Computed values

Formula & Symmetry & Method & Remark & Energy of mixing from MgCdSe2 and MgCdS2 in the Pc structure [meV/atom] \\
\hline
CdMgSeS & Pc & r²SCAN+D4 & doubtful: it includes the strain energy of another functional's geometry & 21.23 \\
Mg2Cd2Se3S & P1 & HSE06 & doubtful: it includes the strain energy of another functional's geometry & -4.635 \\